compound	symmetry	system	functional	emission FWHM at room temperature [eV]	defect electron-phonon coupling strength (Huang-Rhys S)
Li2HfBr6	R-3	Se on Br's site	r²SCAN+rVV10	0.54	39.0